First-principles data

Mn2PdPt (Cmmm) by DFT-r2SCAN -> energy release (−ΔE) on reactive uptake of F2 7.75 eV per molecule, first-step gravimetric F2 capacity 4.6 %
PtIrMn2 (#65) by DFT-r2SCAN (remark: the crystal is unstable) -> energy release (−ΔE) on reactive uptake of F2 7.95 eV per molecule